DFT results

HSE06 on r²SCAN geometries run on amorphous InGaZnO4 of low density (4.75 g/cm³), In atom (neighbours O at 2.06, 2.11, 2.11, 2.20 and 2.23 Å; nearest metal Ga at 3.02 Å; 2.31 Å from the defect) at an O vacancy (charge +1; the missing O was bonded to 2 In and 1 Ga; nearest metals Ga at 1.7 Å, In at 2.3 Å, In at 2.3 Å, Ga at 3.3 Å and Zn at 3.3 Å) (remark: not checked against measurements; a learned potential made the glass; this method's Ga and In couplings were 30 to 70% too small in two measured radicals; the isotropic part lacks core polarization; this form is never the stable one in HSE06) finished: ¹¹⁵In isotropic hyperfine coupling constant = 271 MHz, ¹¹⁵In hyperfine coupling tensor principal component (smallest in magnitude) = 266 MHz, ¹¹⁵In hyperfine coupling tensor principal component (intermediate in magnitude) = 267 MHz, ¹¹⁵In hyperfine interaction along the principal axis of strongest coupling = 281 MHz